Calculated properties

Crystal  Symmetry  Method  Formation energy from the elements [eV/atom]
K3SbSeS3  #161  r2SCAN+rVV10  -1.1